hydrogen-terminated silicon (100)-(2×1) with one hydrogen atom at each end of every dimer, band of the bend of SiH bonded to Ru and three Si (the lower in wavenumber of 2 such; one mode per cell) at the reacting site after the step Si-H* + RuCp2 → Si-Ru(C5H5)* + CpH, computational cell 1.2 nm² in area
functional: PBEsol
remark: not checked against measurements; the product may have lower forms; rough, from few k-points
infrared intensity (per cell, summed over both in-plane directions): 84 km/mol

AlN(10-10) with 1 ML NH2 atop surface Al and 1 ML H atop surface N (one per site), band of the N-C stretch of CH3 bonded to N (the 3rd highest in wavenumber of 3 such; 2 modes per cell) at the reacting site after the step N-H* + Hf(NEtMe)4 → N-Hf(NEtMe)3* + HNEtMe, computational cell 0.9 nm² in area
functional: PBEsol
remark: not checked against measurements; the product may have lower forms; rough, from few k-points
infrared intensity (per cell, summed over both in-plane directions): 240 km/mol

β-phase Si3N4 (0001) surface with areal densities of 6.0 NH2/nm² and 6.0 NH/nm², band of the bend of NH bonded to two Si (3 modes per cell) at the reacting site before the step N-H* + Hf(OMe)4 → N-Hf(OMe)3* + MeOH, computational cell 1.5 nm² in area
functional: PBEsol
remark: not checked against measurements
infrared intensity (per cell, field normal to the surface): 30 km/mol

α-cristobalite SiO2(101) with a single-silanol density of 4.9 nm⁻², band of the O-C stretch of CH3 bonded to O (mixed with the skeletal bend at Si bonded to C and three O; 2 modes per cell) at the reacting site after the step O-H* + SiPh(OMe)3 → O-SiPh(OMe)2* + MeOH, computational cell 1.6 nm² in area
functional: PBEsol
remark: not checked against measurements; the product may have lower forms; rough, from few k-points
infrared intensity (per cell, summed over both in-plane directions): 430 km/mol

clean AlAs(110), band of the As-H stretch of AsH bonded to Al and C (one mode per cell) at the reacting site after the step AsH2C(CH3)3(g) → AsHC(CH3)3* + H* (at two bonded surface atoms (bare Al and bare As)), computational cell 1.4 nm² in area
functional: PBEsol
remark: not checked against measurements; the product may have lower forms
infrared intensity (per cell, field normal to the surface): 2.1 km/mol

Ge(100)-2×1 saturated with one OH and one H per dimer (OH groups aligned on one side of the row), band of the bend of OH bonded to Ge (4 modes per cell) at the reacting site before the step O-H* + SiMe3(NMe2) → O-SiMe3* + HNMe2, computational cell 1.3 nm² in area
functional: rev-vdW-DF2
remark: not checked against measurements
infrared intensity (per cell, field normal to the surface): 130 km/mol

clean Ru(0001), band of the scissor of NH2 bonded to N and Ru (one mode per cell) at the reacting site after the step N2H4 → NHNH2* + H* (N2H4 dissociates at a bond to H), computational cell 1.0 nm² in area
functional: PBEsol
remark: not checked against measurements; the product may have lower forms
infrared intensity (per cell, field normal to the surface): 21 km/mol

fluorinated rutile GeO2(110), with 5.6 terminal F and 5.6 bridging F per nm², band of the skeletal bend at Ge bonded to two F and four O (mixed with the symmetric Ge-F stretch of F bonded to two Ge; 3 modes per cell), computational cell 1.1 nm² in area
functional: PBEsol
remark: not checked against measurements
infrared intensity (per cell, field normal to the surface): 61 km/mol

hydroxylated α-Al2O3(0001) with a bridging OH density of 15.3 nm⁻², band of the O-H stretch of OH bonded to two Al (the higher in wavenumber of 2 such; 2 modes per cell) at the reacting site before the step O-H* + Hf(MeCp)2Me(OMe) → O-Hf(MeCp)2(OMe)* + CH4, computational cell 1.4 nm² in area
functional: rev-vdW-DF2
remark: not checked against measurements
infrared intensity (per cell, field normal to the surface): 20 km/mol

Si0.5Ge0.5(100)-(2×1) at 1 ML H coverage (one H on each dimer atom), band of the bend of GeH bonded to two Ge and Si (2 modes per cell) at the reacting site after the step Si-H* + Hf(NMe2)4 → Si-Hf(NMe2)3* + HNMe2, computational cell 1.2 nm² in area
functional: r²SCAN+rVV10
remark: not checked against measurements; this method's intensities are noisy on Si and Ge, and weak ones by twofold or more; one random arrangement of the alloy; the product may have lower forms
infrared intensity (per cell, field normal to the surface): 0.3 km/mol

hydroxylated (-111) face of monoclinic-phase HfO2 with singly coordinated OH at 2.3 nm⁻² and bridging OH at 2.3 nm⁻², band of the Hf-O stretch of OH bonded to two Hf (mixed with the skeletal bend at Hf bonded to two Cl and four O; one mode per cell) at the reacting site after the step O-HfCl3* + H2O → O-HfCl2(OH)* + HCl (earlier: HfCl4 binds at O-H and loses Cl as HCl), computational cell 1.3 nm² in area
functional: PBEsol
remark: not checked against measurements; the product may have lower forms; less sure, as it couples to atoms that were held
infrared intensity (per cell, field normal to the surface): 12 km/mol

GaN(10-10) with 1 ML NH2 atop surface Ga and 1 ML H atop surface N (one per site), band of the symmetric N-H stretch of weakly hydrogen-bonded NH2 bonded to Ga (6 modes per cell), computational cell 1.0 nm² in area
functional: rev-vdW-DF2
remark: not checked against measurements
infrared intensity (per cell, field normal to the surface): 0.0 km/mol